[r2SCAN+rVV10] Zr(NMe2)4 adsorbed on W(110), with half a layer of O in threefold hollows (2×1), molecular adsorption, coverage 0.88 nm⁻² (remark: partly dissociated, with a bond stretched by over 18%): shortest bond from adsorbate N to surface W = 2.30 Å, shortest bond from adsorbate Zr to surface O = 2.22 Å, largest change in Zr-N bond length on adsorption = 0.512 Å, largest change in C-N bond length on adsorption = 0.043 Å, largest change in C-H bond length on adsorption = -0.010 Å